Simulation summary

| crystal | case | functional | Ru-O distance in the transition state (breaking bond) [Å] | magnitude of the transition state's imaginary frequency (rigid slab) [cm-1] | net Bader charge on the adsorbate in the transition state [e] | zero-point correction to the forward barrier [eV] |
|---|---|---|---|---|---|---|
| the reaction RuO(acac)* → Ru(acac)* + O* on Ru(10-11) | acac: acetylacetonate | rev-vdW-DF2 | 2.61 | 153 | -1.21 | -0.04 |